Simulation summary

Au3Mg4 (Fmmm); r2SCAN meta-GGA; a: 5.000 Å; unit-cell parameter b: 5.003 Å; c: 20.71 Å; density: 8.822 g/cc; mean nearest-neighbour (NN) spacing: 2.777 Å; average distance from Mg to its 10 nearest neighbors: 2.937 Å
CsRbCu2F6 (I422); r2SCAN meta-GGA; calculated band gap: 0.00 eV